Cd2ZnHgTe4 (space group Pmm2) / DFT-r2SCAN / crystallographic density Dx 6.202 g/cm³ / mean distance to the closest neighbouring atom 2.747 angstrom / unit cell dimension a 4.549 angstrom / length of lattice vector b 9.112 angstrom / unit cell dimension c 6.467 angstrom / average distance from the Zn site to its 4 nearest neighbors 2.675 angstrom
Ag2InGaSeTe3 (space group Cm), Cm ordered phase, 67% dissimilar pairs / DFT-r2SCAN / crystallographic density Dx 5.824 g/cm³ / mean distance to the closest neighbouring atom 2.602 angstrom
BaRu3Cu2 (space group P6/mmm) / DFT-r2SCAN / crystallographic density Dx 9.146 g/cm³ / mean distance to the closest neighbouring atom 2.695 angstrom / unit cell dimension a 5.241 angstrom / unit cell dimension c 4.333 angstrom / average distance from the Ru site to its 8 nearest neighbors 2.631 angstrom
RbLiAgF6 (space group P-31c) / DFT-r2SCAN / crystallographic density Dx 3.539 g/cm³ / mean distance to the closest neighbouring atom 2.076 angstrom / unit cell dimension a 5.245 angstrom / unit cell dimension c 12.38 angstrom / average distance from the Rb site to its 6 nearest neighbors 2.772 angstrom
Sc5Au3 (space group P4/mmm) / DFT-PBEsol / crystallographic density Dx 8.320 g/cm³ / mean distance to the closest neighbouring atom 2.895 angstrom / unit cell dimension a 3.317 angstrom / unit cell dimension c 14.79 angstrom / first-shell ⟨d⟩ at the Sc site 3.182 angstrom
ZnSeO4 (space group I41/a), +1.5% uniaxial strain along [100] / r2SCAN+D3(BJ) / crystallographic density Dx 5.095 g/cm³ / mean distance to the closest neighbouring atom 1.719 angstrom / minimum distance from Zn to its nearest neighbors 2.008 angstrom / maximum distance from Zn to its first-shell neighbors 2.021 angstrom
Hg4Zn3Te7 (space group R3m), R3m order with 14% unlike pairs / DFT-r2SCAN / crystallographic density Dx 6.904 g/cm³ / mean distance to the closest neighbouring atom 2.736 angstrom / unit cell dimension a 4.503 angstrom / unit cell dimension c 77.72 angstrom
1T-SnSe2 / r2SCAN+D3(BJ) / crystallographic density Dx 5.828 g/cm³ / mean distance to the closest neighbouring atom 2.712 angstrom / unit cell dimension a 3.825 angstrom / unit cell dimension c 6.220 angstrom / average distance from the Se site to its 3 nearest neighbors 2.712 angstrom; vs experimental value: density 6.01 g/cm³ (trigonal), a = 3.811 Å (CdI2 type (C6))
Al3B3N3P2As (space group P1) / DFT-r2SCAN / crystallographic density Dx 3.399 g/cm³ / mean distance to the closest neighbouring atom 1.755 angstrom / unit cell dimension a 5.631 angstrom / length of lattice vector b 6.429 angstrom / unit cell dimension c 7.928 angstrom
MoTe2 (space group P6_3mc) / r2SCAN+rVV10 / crystallographic density Dx 7.635 g/cm³ / mean distance to the closest neighbouring atom 2.737 angstrom / unit cell dimension a 3.518 angstrom / unit cell dimension c 14.25 angstrom / average distance from the Mo site to its 6 nearest neighbors 2.737 angstrom; vs experimental value: MoTe2 (P63/mmc): density 7.7 g/cm³
Y2ScInN4 (space group Pmm2) / DFT-HSE06 / crystallographic density Dx 6.176 g/cm³ / mean distance to the closest neighbouring atom 2.323 angstrom
Cs5AuAs2 (space group R-3m) / DFT-PBEsol / crystallographic density Dx 5.466 g/cm³ / mean distance to the closest neighbouring atom 3.225 angstrom / unit cell dimension a 6.148 angstrom / unit cell dimension c 28.16 angstrom / first-shell ⟨d⟩ at the Cs site 3.899 angstrom
AgVO3 (space group R-3) / DFT-HSE06 / crystallographic density Dx 5.676 g/cm³ / mean distance to the closest neighbouring atom 1.855 angstrom / unit cell dimension a 5.025 angstrom / unit cell dimension c 16.60 angstrom / average distance from the Ag site to its 6 nearest neighbors 2.475 angstrom; vs experimental value: AgVO3 (orthorhombic): density 5200 kg/m³
Rh3Pt2Ni (space group P3m1) / DFT-r2SCAN (remark: not the ground state) / crystallographic density Dx 14.91 g/cm³ / mean distance to the closest neighbouring atom 2.642 angstrom / unit cell dimension a 2.718 angstrom / unit cell dimension c 13.19 angstrom / average distance from the Rh site to its 12 nearest neighbors 2.715 angstrom
Nb5Mn4Co (space group P4/mmm) / DFT-PBEsol / crystallographic density Dx 8.890 g/cm³ / mean distance to the closest neighbouring atom 2.618 angstrom / unit cell dimension a 3.027 angstrom / unit cell dimension c 15.15 angstrom / average distance from the Nb site to its 8 nearest neighbors 2.622 angstrom
Au12InSn2 (space group I4/m) / DFT-r2SCAN / crystallographic density Dx 16.24 g/cm³ / mean distance to the closest neighbouring atom 2.931 angstrom / unit cell dimension a 6.673 angstrom / average distance from the Au site to its 12 nearest neighbors 2.969 angstrom
SrBiF5 (space group Immm) / DFT-HSE06 / crystallographic density Dx 4.346 g/cm³ / mean distance to the closest neighbouring atom 2.262 angstrom / unit cell dimension a 4.449 angstrom / length of lattice vector b 7.341 angstrom / unit cell dimension c 9.163 angstrom / average distance from the Bi site to its 6 nearest neighbors 2.248 angstrom
PdAg2Cu3Sn6 (space group P3m1) / DFT-r2SCAN / crystallographic density Dx 8.334 g/cm³ / mean distance to the closest neighbouring atom 2.661 angstrom / unit cell dimension a 4.188 angstrom / unit cell dimension c 16.07 angstrom / average distance from the Pd site to its 8 nearest neighbors 2.737 angstrom
Y2ScGaN4 (space group I-4m2) / DFT-r2SCAN / crystallographic density Dx 5.666 g/cm³ / mean distance to the closest neighbouring atom 2.211 angstrom / unit cell dimension a 4.744 angstrom / unit cell dimension c 9.077 angstrom / average distance from the Ga site to its 2 nearest neighbors 2.138 angstrom
Lu2SnO (space group P4/nmm) / DFT-PBEsol / crystallographic density Dx 10.02 g/cm³ / mean distance to the closest neighbouring atom 2.448 angstrom / unit cell dimension a 4.358 angstrom / unit cell dimension c 8.454 angstrom / first-shell ⟨d⟩ at the Lu site 2.253 angstrom
Ni4AgGa (space group Cmmm) / DFT-r2SCAN / crystallographic density Dx 9.513 g/cm³ / mean distance to the closest neighbouring atom 2.479 angstrom / unit cell dimension a 3.741 angstrom / length of lattice vector b 10.35 angstrom / unit cell dimension c 3.717 angstrom / average distance from the Ni site to its 14 nearest neighbors 2.688 angstrom
Cd2Hg2SSe3 (space group P3m1) / DFT-PBEsol / crystallographic density Dx 6.692 g/cm³ / mean distance to the closest neighbouring atom 2.608 angstrom / unit cell dimension a 4.281 angstrom / unit cell dimension c 13.99 angstrom / average distance from the Hg site to its 4 nearest neighbors 2.634 angstrom
Sr2Ni3O8 (space group C2/m) / DFT-HSE06 / crystallographic density Dx 5.120 g/cm³ / mean distance to the closest neighbouring atom 1.930 angstrom / unit cell dimension a 11.51 angstrom / length of lattice vector b 5.785 angstrom / unit cell dimension c 4.941 angstrom / β (conventional cell) 109.1 degrees
CaAuO2 (space group Cmmm) / DFT-r2SCAN / crystallographic density Dx 8.033 g/cm³ / unit cell dimension a 7.004 angstrom / length of lattice vector b 9.643 angstrom / unit cell dimension c 3.294 angstrom / average distance from the Ca site to its 6 nearest neighbors 2.440 angstrom